Simulation summary

Within hybrid DFT (HSE06), $\mathrm{C_{N}}$ in amorphous Al$_{50}$N$_{50}$ (remark: this method missed its lab check in oxides; a learned potential made the glass; often inside a band) is found to have a standard deviation of the vertical +1 → +2 trap level above the valence band edge, taken over sites of 0.50 eV.